Simulation summary

We ran r²SCAN+D3(BJ) on trigonal Mg2SiS4 in No. 164 (+1% uniaxial strain along [11-20]) and found that its conduction-band effective mass is 0.34 m_0. We ran HLE16 on orthorhombic Mg2Pb3S3Se2 in No. 44 and found that its conduction-band effective mass is 0.43 m_0. We ran DFT-HSE06 on trigonal YAgMo2O8 in No. 164 (remark: doubtful: two programs disagree under PBEsol) and found that its conduction-band effective mass is 1.94 m_0. When α-NiMoO4 (+2.4% biaxial strain in the (100) plane, other dimensions held) is calculated with DFT-r2SCAN (remark: doubtful), the conduction-band effective mass is 1.95 m_0. When monoclinic Ba3Sc2Bi4 in No. 12 (+1.5% biaxial strain in the (100) plane) is calculated with DFT-r2SCAN, the conduction-band effective mass is 1.06 m_0. When triclinic C16H4Cl4N4 in No. 2 (+1% biaxial strain in the (010) plane, other dimensions held) is calculated with r²SCAN+D3(BJ) (remark: doubtful), the conduction-band effective mass is 5.05 m_0. When InGa2AlAs4 in I-4 is calculated with DFT (LDA), the conduction-band effective mass is 0.04 m_0. When CH3SiNO in Pnma is calculated with rVV10, the conduction-band effective mass is 1.06 m_0. We ran DFT-r2SCAN on orthorhombic Sc2O3 in No. 60 (on the lattice of In2O3) and found that its conduction-band effective mass is 1.60 m_0. When CF-type CaAl2O4 (at 8 GPa) is calculated with DFT-PBEsol, the conduction-band effective mass is 0.81 m_0. When wurtzite MgTe (+1.8% shear strain between [1-100] and [11-20]) is calculated with DFT (LDA), the conduction-band effective mass is 0.15 m_0. When cubic La2Zr2O7 in No. 227 (-1% biaxial strain in the (001) plane) is calculated with SCAN, the conduction-band effective mass is 1.03 m_0. We ran WC on orthorhombic Pb2ZrSnO6 in No. 25 and found that its conduction-band effective mass is 0.34 m_0. We ran DFT-r2SCAN on rhombohedral RbCrSe2 in No. 166 and found that its conduction-band effective mass is 0.42 m_0. We ran rVV10 on triclinic C3H6N8O6 in No. 2 (at 2 GPa) (remark: doubtful: the cell isn't fully relaxed) and found that its conduction-band effective mass is 6.30 m_0. We ran DFT (LDA) on orthorhombic TiCl2 in No. 42 (-0.5% biaxial strain in the (010) plane) (remark: doubtful) and found that its conduction-band effective mass is 0.90 m_0. We ran TASK on orthorhombic CsPo in No. 55 and found that its conduction-band effective mass is 1.21 m_0. We ran rVV10 on triclinic C3H5N9 in No. 2 and found that its conduction-band effective mass is 2.43 m_0. We ran r²SCAN+D3(BJ) on triclinic C14H12Br4 in No. 2 (at 1.5 GPa) and found that its conduction-band effective mass is 0.89 m_0. When triclinic Cu2ZnBr2I2 in No. 1 is calculated with DFT-HSE06, the conduction-band effective mass is 0.26 m_0. We ran BEEF-vdW on CO2 phase III and found that its conduction-band effective mass is 0.73 m_0. We ran DFT-r2SCAN on trigonal InHgGaF6 in No. 149 and found that its conduction-band effective mass is 0.57 m_0. In the lab, ZnTe (cubic (Td), F-43m) shows an electron mass of 0.12 m_e (single crystal). When rhombohedral ZnTe in No. 160 is calculated with optB88-vdW, the conduction-band effective mass is 0.08 m_0. When trigonal CsZnCoH6 in No. 149 (at 3 GPa) is calculated with optB86b-vdW, the conduction-band effective mass is 0.87 m_0.